Simulation summary

[PBEsol] HfTa2C3 (Immm), +1.5% biaxial strain in the (001) plane: density of electronic states g(E) within roughly 0.2 eV on either side of the Fermi level = 0.271 states/eV per atom, strain energy = 10.41 meV atom⁻¹, mean in-plane normal stress in the tension-positive convention = 9.559 GPa
[LDA] TaMo (Cmmm), +3.6% shear strain between [100] and [010]: density of electronic states g(E) within roughly 0.2 eV on either side of the Fermi level = 0.635 states/eV per atom, avg. Fermi velocity vF = 7.277 10⁵ m/s, strain energy = 3.717 meV atom⁻¹, shearing stress = 2.113 GPa
[r2SCAN] ordered Zr0.6Ti0.4N (C2/m), +2.25% shear strain between [001] and [010]: density of electronic states g(E) within roughly 0.2 eV on either side of the Fermi level = 0.385 states/eV per atom, strain energy = 3.328 meV atom⁻¹, shearing stress = 4.226 GPa
[PBEsol] PtPd2NiSi4 (Pm): density of electronic states g(E) within roughly 0.2 eV on either side of the Fermi level = 0.263 states/eV per atom
[optB88-vdW] NbTaP2 (P-6m2), -2% uniaxial strain along [1-100]: density of electronic states g(E) within roughly 0.2 eV on either side of the Fermi level = 0.171 states/eV per atom, avg. Fermi velocity vF = 3.638 10⁵ m/s
[PBEsol] SrCu4As2 (R-3m), -3% biaxial strain in the (0001) plane: density of electronic states g(E) within roughly 0.2 eV on either side of the Fermi level = 0.292 states/eV per atom, strain energy = 22.22 meV atom⁻¹, mean in-plane normal stress in the tension-positive convention = -7.202 GPa
[PBE+D3(BJ)] Sn5Ge3C2 (Cm) (remark: doubtful): density of electronic states g(E) within roughly 0.2 eV on either side of the Fermi level = 0.121 states/eV per atom
[PBEsol] TiTa2NbC4 (Cm), +3% biaxial strain in the (010) plane, other dimensions held: density of electronic states g(E) within roughly 0.2 eV on either side of the Fermi level = 0.334 states/eV per atom, strain energy = 42.54 meV atom⁻¹, mean in-plane normal stress in the tension-positive convention = 20.25 GPa
[WC] CoPd2Si6 (Immm), at 2.5 GPa: density of electronic states g(E) within roughly 0.2 eV on either side of the Fermi level = 0.205 states/eV per atom
[PBE] Ti4Co5Pt (P4/mmm), +3% biaxial strain in the (001) plane, other dimensions held: density of electronic states g(E) within roughly 0.2 eV on either side of the Fermi level = 1.010 states/eV per atom, mean in-plane normal stress in the tension-positive convention = 10.85 GPa
[r2SCAN] W2MoGe3Si3 (I4mm), -1% biaxial strain in the (001) plane: density of electronic states g(E) within roughly 0.2 eV on either side of the Fermi level = 0.129 states/eV per atom, strain energy = 4.526 meV atom⁻¹, mean in-plane normal stress in the tension-positive convention = -4.947 GPa
[r2SCAN] Zr2Nb4C3 (P-3m1): density of electronic states g(E) within roughly 0.2 eV on either side of the Fermi level = 0.493 states/eV per atom
[rSCAN] BaAu5 (P6/mmm) (remark: doubtful): density of electronic states g(E) within roughly 0.2 eV on either side of the Fermi level = 0.460 states/eV per atom
[PBEsol] CeRhIn5 (P4/mmm), -3.6% biaxial strain in the (001) plane, other dimensions held: density of electronic states g(E) within roughly 0.2 eV on either side of the Fermi level = 0.930 states/eV per atom, spin polarization ratio near the Fermi energy = 36.90 %, maximum site-projected spin moment = 0.521 μB; vs lab value: unstrained CeRhIn5 (tetragonal, P4/mmm): ordered moment = 0.8 μB (for Ce)
[PBEsol] A15 Ta3Au, +1.5% biaxial strain in the (110) plane: density of electronic states g(E) within roughly 0.2 eV on either side of the Fermi level = 1.379 states/eV per atom, strain energy = 6.998 meV atom⁻¹, mean in-plane normal stress in the tension-positive convention = 4.423 GPa
[LDA] TaMnRuAl (F-43m): density of electronic states g(E) within roughly 0.2 eV on either side of the Fermi level = 0.884 states/eV per atom, avg. Fermi velocity vF = 2.415 10⁵ m/s, spin polarization ratio near the Fermi energy = -54.82 %, maximum site-projected spin moment = 0.707 μB
[PBEsol] RbSr3AsSe2 (P4/mmm), -3% biaxial strain in the (001) plane: density of electronic states g(E) within roughly 0.2 eV on either side of the Fermi level = 0.239 states/eV per atom, strain energy = 18.14 meV atom⁻¹, mean in-plane normal stress in the tension-positive convention = -2.735 GPa
[r2SCAN] CuGaOSe (R3m), at 1.5 GPa: density of electronic states g(E) within roughly 0.2 eV on either side of the Fermi level = 0.357 states/eV per atom, avg. Fermi velocity vF = 3.124 10⁵ m/s
[LDA] K2MnCoF6 (P4/mmm), +2.4% uniaxial strain along [100], other dimensions held (remark: not the ground state): density of electronic states g(E) within roughly 0.2 eV on either side of the Fermi level = 0.571 states/eV per atom, spin polarization ratio near the Fermi energy = -71.99 %, maximum site-projected spin moment = 4.435 μB
[LDA] cubic perovskite CaVO3, at 12 GPa: density of electronic states g(E) within roughly 0.2 eV on either side of the Fermi level = 0.264 states/eV per atom, spin polarization ratio near the Fermi energy = 7.59 %
[PBEsol] YHfN2 (P4/mmm), on the lattice of LaHfN2: density of electronic states g(E) within roughly 0.2 eV on either side of the Fermi level = 0.238 states/eV per atom, avg. Fermi velocity vF = 8.397 10⁵ m/s
[LAK] W2C (P-31m), +2.4% biaxial strain in the (10-10) plane: density of electronic states g(E) within roughly 0.2 eV on either side of the Fermi level = 0.576 states/eV per atom, strain energy = 25.86 meV atom⁻¹, mean in-plane normal stress in the tension-positive convention = 13.52 GPa
[PBEsol] NiAs-type TiAs, +1.6% biaxial strain in the (0001) plane: density of electronic states g(E) within roughly 0.2 eV on either side of the Fermi level = 0.781 states/eV per atom, avg. Fermi velocity vF = 3.004 10⁵ m/s, strain energy = 3.232 meV atom⁻¹, mean in-plane normal stress in the tension-positive convention = 2.378 GPa
[SCAN] TaWCN (P3m1): density of electronic states g(E) within roughly 0.2 eV on either side of the Fermi level = 0.074 states/eV per atom
[r2SCAN] TaCu (P4/mmm): density of electronic states g(E) within roughly 0.2 eV on either side of the Fermi level = 0.846 states/eV per atom, avg. Fermi velocity vF = 5.035 10⁵ m/s, GH = 56.11 GPa, Young's modulus E in the Hill approximation = 153.2 GPa, second-order elastic constant C11 = 246.2 GPa, second-order elastic constant C12 = 177.2 GPa
[PBE+D3(BJ)] WSbBr (P-6m2): density of electronic states g(E) within roughly 0.2 eV on either side of the Fermi level = 0.741 states/eV per atom
[LDA] TiMoCN (P3m1), -0.5% uniaxial strain along [0001]: density of electronic states g(E) within roughly 0.2 eV on either side of the Fermi level = 0.879 states/eV per atom, avg. Fermi velocity vF = 2.606 10⁵ m/s
[PW91] HfTi2VSi4 (Pmm2): density of electronic states g(E) within roughly 0.2 eV on either side of the Fermi level = 0.549 states/eV per atom
[PBEsol] Co3Cu3Sn2 (Pmm2): density of electronic states g(E) within roughly 0.2 eV on either side of the Fermi level = 0.902 states/eV per atom, spin polarization ratio near the Fermi energy = -39.31 %, maximum site-projected spin moment = 0.963 μB
[WC] CoCuSi2 (Pmc21), -1% biaxial strain in the (001) plane: density of electronic states g(E) within roughly 0.2 eV on either side of the Fermi level = 0.295 states/eV per atom
[PBEsol] B2 AuGd (remark: doubtful): density of electronic states g(E) within roughly 0.2 eV on either side of the Fermi level = 0.809 states/eV per atom, spin polarization ratio near the Fermi energy = -11.22 %
[PBEsol] B2 ScAg (Pm-3m): density of electronic states g(E) within roughly 0.2 eV on either side of the Fermi level = 0.833 states/eV per atom, avg. Fermi velocity vF = 4.472 10⁵ m/s, intraband plasma frequency ωp (isotropic average) = 5.016 eV, direction-averaged ρλ = 10.26 10⁻¹⁶ Ω m²